DFT results

With PBEsol, we obtain for the (100) surface of orthorhombic LaBiO₃ (Pnma, orthorhombic) (12.9 Å film) a surface energy of 0.70 J/m².